compound; space group; case; measured; theory; remark; formation energy [eV/atom]
Au1 Cu2 Hf3 Zn3; P-62m, no. 189; -; -; MACE-MPA-0 (machine-learned potential); doubtful: it relaxed to a cell whose proportions differ from the given one's by over 8%; -0.3
As1 Ni5 Se1 Te1; Cmcm, no. 63; -; -; GAM; doubtful: it includes the strain energy of another functional's geometry; -0.2
Ni1 O5 Ti2; Cmcm, no. 63; -; -; r²SCAN+rVV10; doubtful: it includes the strain energy of another functional's geometry; -2.8
ordered Hf0.5Ti0.5VN2; R3m, no. 160; -; -; MACE-MPA-0 (machine-learned potential); -; -1.4
ordered Cs0.5Rb0.5CdP; P-3m1, no. 164; -; -; LDA; doubtful: it includes the strain energy of another functional's geometry; -0.3
Ag4 Cu1; C2/c, no. 15; -; -; r²SCAN+rVV10; doubtful: it includes the strain energy of another functional's geometry; 0.1
Nb1 O4 Ru1; P-42_1m, no. 113; -; -; MACE-MPA-0 (machine-learned potential); -; -2.0
Co4 Ni4 Pt5; I4/m, no. 87; -; -; MACE-MPA-0 (machine-learned potential); -; 0.0
Ca6SnGeO2; Pmma; -; -; HSE06; -; -1.6
ordered CuCoCl3I0.5Br0.5; P1, no. 1; -; -; PBEsol; -; -0.5
ordered InSbSe1.5Te1.5; C2/m, no. 12; 2D slab, 1 layer; -; HSE06+D3(BJ); doubtful: it includes the strain energy of another functional's geometry; -0.2
Ta2NbW9; Immm; -; -; optB88-vdW; doubtful: it includes the strain energy of another functional's geometry; -0.1
Bi1 Na1 Rb1 Tl1; R3m, no. 160; -; -; TM; doubtful: it includes the strain energy of another functional's geometry; -0.2
La1 Pd1 Rh1 Si2; I-4m2, no. 119; -; -; PBEsol; -; -1.0
Hf3Zr3CoSb2; P-62m; -; -; WC; doubtful: it includes the strain energy of another functional's geometry; -0.6
Au1 Pd1 Sb2; P-3m1, no. 164; -; -; LDA+SOC; -; -0.3
M'-lutetium orthotantalate; P2/c, no. 13; -; -; MACE-MPA-0+D3(BJ) (machine-learned potential); -; -3.5
Ag1 Ba2; P-3m1, no. 164; -; -; HSE06; doubtful: it includes the strain energy of another functional's geometry; -0.1
Bi1 Ge1 Sb1 Te4; C2/m, no. 12; -; -; rev-vdW-DF2; -; -0.2
Ga5 Mo1 Sc2; I4mm, no. 107; -; -; PET-OMAD-S (machine-learned potential); -; -0.4
Nb2 Si2 V1; P4/mbm, no. 127; -; -; r2SCAN; -; -0.7
Au1 Pt3 Sb8; R-3, no. 148; -; -; PET-OMat-S (machine-learned potential); -; -0.4
Ca2 La1 Rh1; Cmcm, no. 63; -; -; vdW-DF3-opt1; doubtful: it includes the strain energy of another functional's geometry; -0.4
PbSe (lead(II) selenide); P6_3/mmc, no. 194; -; PbSe (cubic, Fm-3m): formation enthalpy -103 kJ/mol; PET-OMAD-S (machine-learned potential); -; -0.5